DFT results

Task: estimate the CCSD(T)//ωB97X-D3(BJ) result for the formation of CoH(CH$_2$CHCH$_2$)Cl(CO)$_2$ from Co(CH$_2$CHCH$_2$)(CO)$_2$ and HCl by gas-phase oxidative addition (remark: the same calculation in ωB97M-V missed its lab check on activation energies; a large T1 diagnostic; its basis overbinds saddles with such heavy atoms, so the barrier is probably too low).
Answer: activation enthalpy at 298 K (from separated reactants, singlet path) 17.6 kJ/mol

Q: What does ωB97M-V//PBE0-D3(BJ) give for the gas-phase reaction GaMe2(iPr) → GaHMe2 + propene (remark: this method missed its lab check)?
A: The activation enthalpy at 298 K (one step) is 147.0 kJ/mol, the Gibbs energy of activation at 298 K and 1 bar (one step) is 154 kJ/mol, the Gibbs energy of activation at 500 K and 1 bar (one step) is 157 kJ/mol and the Gibbs energy of activation at 700 K and 1 bar (one step) is 160 kJ/mol.